Calculated properties

Q: What does rev-vdW-DF2 give for the reaction 2 Ni(iPr-amd)2(g) + SiHCl3(g) + 7 H2(g) → Ni2Si(s) + 4 CH3CH(CH3)NCHCH3(g) + 6 C2H4(g) + 3 HCl(g) + 4 NH3(g) (iPr-amd: N,N'-diisopropylacetamidinate) (remark: this method missed its lab check, putting depositions too far uphill)?
A: The ΔE_rxn (electronic) is 2.83 eV, the Gibbs free energy of reaction at 200 °C and 1 bar partial pressure of each gas is -3.49 eV, the Gibbs free energy of reaction at 300 °C and 1 bar partial pressure of each gas is -4.86 eV and the Gibbs free energy of reaction at 400 °C and 1 bar partial pressure of each gas is -6.18 eV.

Task: estimate the r²SCAN result for Be on N's site in HfN (Fm-3m) (remark: not checked against measurements).
Answer: defect formation energy of dissolved Be, chemical potentials set by bulk Be and N₂ 4.38 eV

Task: estimate the HSE06 on r2SCAN geometries result for Ge-doped BP (F-43m, 3.12% of B sites substituted, 1.3×10²¹ cm⁻³) (periodically repeated neutral dopants, lattice constants fixed at the undoped r2SCAN values, no SOC) (remark: this method missed its lab check).
Answer: calculated change in E_g on adding as many electrons to the undoped host in jellium -0.033 eV, electron effective mass from the plasma frequency (undoped host in jellium, same n) 0.407 m_0 and unscreened free-carrier plasma energy of the undoped crystal with as many electrons and a uniform neutralising background 2.13 eV

Q: What does r2SCAN+rVV10 give for the reaction PbCl* + F* + SiCl4(g) → PbCl2* + SiFCl3(g) at a top Pb atom (originally bonded to 7 F) on β-PbF₂ (111) surface (1.35 nm² supercell) (remark: not checked against measurements; may include a rearrangement of the surface)?
A: The reaction energy of the ligand uptake step is -0.83 eV.

Q: What does LAK on r2SCAN geometries give for an O atom (bonded to 2 Ga and 1 Zn; 3.25 Å from the defect) at interstitial H (charge +1; as a hydroxyl; nearest metals Ga at 2.5 Å, Ga at 2.6 Å, Ga at 2.6 Å, Ga at 2.7 Å and Ga at 3.3 Å) in amorphous Ga-Zn oxide (Ga:Zn = 5:1) (remark: such values missed their lab check; a learned potential made the glass; includes a lasting rearrangement of the glass)?
A: The ¹⁷O C_Q is 5.83 MHz.

Task: estimate the PBEsol result for the surface step with line direction [33̄1] on the (110) plane of Si₂W (C11b structure, unreconstructed, one-layer-high step edge) (remark: the same calculation in r2SCAN+rVV10 missed its lab check).
Answer: isolated-ledge energy per unit length extrapolated from vicinal surfaces with 3.4–10.2 Å wide terraces 132.0 meV/Å

Q: What does transition-state theory on r2SCAN+rVV10 give for the reaction Ni(CO)4 → Ni(CO)3* + CO (neutral ligand's displacement) on hydroxylated monoclinic HfO₂(1̄11) with 2.3 terminal and 2.3 bridging OH/nm² (1.31 nm² supercell) (remark: not checked against measurements)?
A: The log10 of the number of barrier crossings per second per free site from the gas at 1 Torr, 100 °C is -3.5, the log10 of the number of barrier crossings per second per free site from the gas at 1 Torr, 200 °C is -2.5, the log10 of the number of barrier crossings per second per free site from the gas at 1 Torr, 300 °C is -1.9, the log10 of the number of barrier crossings per second per free site from the gas at 1 Torr, 400 °C is -1.4, the lg(k/s⁻¹), adsorbed state → TS, at 100 °C is -1.5 and the lg(k/s⁻¹), adsorbed state → TS, at 200 °C is 1.6.

Q: What does HISS give for O at an interstitial site in amorphous In-Ga oxide (In:Ga = 1:1 at. ratio) (averaged over sites) (remark: a learned potential made the glass; not checked against measurements; it may sooner change its charge at some sites; a lower hop is often missed)?
A: The lowest single-hop barrier (charge -2, the spare oxide ion moves on) is 0.98 eV.

Task: estimate the PBEsol ΔSCF on r2SCAN+rVV10 geometries result for a Ga atom (bonded to 3 C, and to O of the surface) of intact adsorbed GaMe3 on hydroxyl-covered MgO(111) bearing 13.1 bridge-bonded OH per nm² (surface coverage 1.09 nm⁻²) (remark: its lab check passed, but had no case like this; its calibration, in a metal, may not carry over).
Answer: Ga 2p3/2 BE (vs. E_vac of the adsorbate-free surface, one-point calibration to experiment) 1119.53 eV

Task: estimate the CCSD(T)//ωB97X-D3(BJ) result for the homogeneous gas-phase protolytic reaction between WCl₅ and CH₃CH₂OH producing W(CH₃CH₂O)Cl₄ and HCl (remark: the same calculation in ωB97M-V missed its lab check on transition metals' reaction enthalpies; strong spin-orbit coupling is left out).
Answer: Δ_rH(298 K) -58.3 kJ mol⁻¹

Task: estimate the r2SCAN+rVV10 result for GaMe3 adsorbed on hydroxylated α-Al2O3(1-102), with 4.1 terminal OH and 4.1 bridging OH per nm² (molecular adsorption, coverage 0.82 nm⁻²).
Answer: E_def(surface) 0.66 eV, deformation energy of the adsorbate 0.44 eV, adsorbate-surface interaction energy E_int at the adsorbed geometry -2.42 eV and nonlocal dispersion contribution to the adsorption energy -0.40 eV

Q: What does rev-vdW-DF2 give for an ordered monolayer of the carboxylic acid C19H38O2 (R-COOH → RCOO* + ½ H2, R = octadecyl) on bare ZrN(100) surface (3.18 molecules/nm², 1 per cell) (remark: this kind of calculation missed its lab check; such changes were mostly too negative)?
A: The work-function modification Δϕ due to the coating is 0.16 eV.

Q: What does r²SCAN give for interstitial Fe in β-Si3N4 (P63/m) (in its lowest form at each charge) (remark: the supercell may bias an open shell's anisotropy; not checked against measurements)?
A: The dE_f/dε for biaxial strain in the (001) plane, tension positive, q = 0 is 39 meV/% and the strain derivative of the defect formation energy under uniaxial tension along [100], charge state 0 is 11 meV/%.

Q: What does r²SCAN give for N on Ge's site next to interstitial F in diamond-cubic Ge (Fd-3m) (at the measured lattice, charge 0, C1 but nearly Cs symmetry, local vibrational mode: the 4th highest of 4) (remark: the structure may be metastable in r2SCAN)?
A: The ω_harm is 345 1/cm and the harmonic frequency ω with nitrogen-15 substituted for the defect's nitrogen-14 atom is 336 1/cm.

Task: estimate the r²SCAN result for a Zn atom (bonded to 3 O and 1 H; to 4 O without the defect; 1.97 Å from the defect) at an O vacancy holding one H (charge +1; as H on metal; the missing O was bonded to 4 Zn; nearest metals Zn at 1.9 Å, Zn at 2.0 Å, Zn at 2.0 Å, Zn at 2.6 Å and In at 3.0 Å) in amorphous In-Zn-O with In:Zn = 1:5 (remark: not checked against measurements; a learned potential made the glass; without the cell's charged background, about 0.2 eV higher per unit of positive charge; with the core hole its sign may differ).
Answer: ΔE_B(Zn 1s, initial state) with respect to the pristine-film Zn average 0.65 eV and change in the atom's initial-state Zn 1s binding energy on introducing the defect 0.75 eV

Q: What does r2SCAN on HSE06 geometries give for Ti on La's site in hexagonal La2O3 (P-3m1) (charge 0, spin 1/2, about Cs symmetry, nucleus: Ti with 4 O at 1.91 to 2.03 Å, part of the defect and with the most spin) (remark: transition-metal guests' couplings missed their lab check; the orbital term is left out, and may be large; in a test radical the isotropic part was over 25% off the all-electron value)?
A: The ⁴⁷Ti anisotropic hyperfine coupling b (A∥ = a + 2b) is 15.2 MHz.

Task: estimate the ωB97M-V/SMD//B3LYP-D4 result for the oxidation of the Si-Si bond in the silicon cluster model SiH(OH)₂-SiH₃ by aqueous H₂O₂/NH₃ (3 additional explicit water molecules, 1 M preassociated etchant, stepwise oxidation) (remark: this method missed its lab check).
Answer: gas-phase electronic component of the free-energy barrier at 25 °C -10.2 kJ mol⁻¹, continuum solvation component of the Gibbs free energy barrier at 25 °C -16.3 kJ mol⁻¹, ZPE contribution to ΔG‡ at 25 °C 13.2 kJ mol⁻¹, thermal enthalpy correction to ΔG‡ (excluding ZPE) at 25 °C -4.2 kJ mol⁻¹ and entropic component of the activation free energy (−TΔS, 25 °C) 63.7 kJ mol⁻¹

Task: estimate the optB88-vdW//rev-vdW-DF2 result for the reaction Co(tmeda)Cl2* → CoCl2* + tmeda* on Si-terminated CoSi2(111) (tmeda: tetramethylethylenediamine) (remark: this method puts whole depositions too far uphill).
Answer: ΔE_rxn (species adsorbed separately) -0.55 eV

Task: estimate the B2GP-PLYP-D3(BJ)//ωB97X-D3(BJ) result for the gas-phase ion-pair formation e⁻ + AlCl(NMe2) → AlCl⁻ + NMe2⁺ (rearranged) + e⁻ (remark: not checked against measurements).
Answer: 0 K thermochemical limit for the reaction 7.60 eV

Task: estimate the HSE06 result for Al on Hf's site near the interface of monoclinic HfO2(001) on amorphous SiO2 (0.6 Å from interface 2 on the m-HfO₂ side, 7-fold O-coordinated site) (remark: one site in one model).
Answer: total spin magnetization in charge state 0 1 μ_B, nearest-neighbour distance of the Al atom (Al–O), q = 0 1.719 Å, partial charge of the aluminum atom from intrinsic atomic orbitals, charge state 0 1.32 e and highest Hirshfeld atomic spin density, on O, q = 0 0.49 μ_B

Q: What does harmonic transition-state theory on rev-vdW-DF2 give for the elementary step SiH₃Cl* → SiH₂Cl* + H* on the Si termination of NbSi₂(101̄2) at 6.5 nm⁻² Br precoverage (supercell area of 1.53 nm²) (remark: this method missed its lab check on clean surfaces' barriers; the surface itself rearranges; the layer rearranges into a higher form than its reference, and a lower one may exist; getting through the layer probably has a higher barrier)?
A: The log₁₀ of the forward rate constant k_f (s⁻¹) at 200 °C is 4.3, the log₁₀ of the forward rate constant k_f (s⁻¹) at 300 °C is 5.4, the log₁₀ of the forward rate constant k_f (s⁻¹) at 400 °C is 6.3, the log10 of the reverse rate constant in s⁻¹ at 300 °C, per site at unit coverages is 7.0 and the decadic logarithm of the reactive sticking coefficient at 300 °C in the absence of blocking by the layer is -7.7.

Task: estimate the PBEsol on r2SCAN geometries result for a Bi dopant on a Ti site in hexagonal Si₃Ti₅ (P6₃/mcm) (lowest-energy inequivalent site) (remark: not checked against measurements).
Answer: dissolution energy of Bi with elemental bulk Bi and Ti as reference states 3.23 eV

Task: estimate the ωB97M-V//ωB97X-D3(BJ) result for gaseous Pt(MeCp)Me2(NH2)⁺ (cation of: amidodimethyl(methylcyclopentadienyl)platinum).
Answer: lowest-energy spin multiplicity 2

Task: estimate the PBEsol on rescaled r2SCAN geometries result for (0001) cleavage through a layer of substitutional Mo on Ru sites in hexagonal Ru (P6₃/mmc) (molybdenum sheet concentration 3.95/nm², equivalent to 1 in every 4 primitive planar cells, neutral supercell, split at an interlayer distance of 2.13 Å) (remark: the same calculation in r2SCAN missed its lab check).
Answer: change in relaxed ideal work of fracture per Mo atom (energy at the new surface minus that in the bulk, negative if embrittling) 0.02 eV and relative change in relaxed cleavage energy compared with the pristine crystal 0.2 %